Sr₂MnGe₂O₇ melilite (101), outermost layer O (out of GeO₂), subsurface Sr, O, GeO (out of GeO₂) and O, from the bulk band edges by HSE06 -> ionization energy 5.52 eV